HSE gives WCuAl [Fmmm] a formation energy per atom of 0.08 eV per atom.
TASK gives RhMn3 [Pm-3m] an average DOS within approximately ±0.2 eV of the Fermi level of 1.305 states/eV per atom and a Fermi velocity averaged over the Fermi surface of 3.527 10⁵ m/s.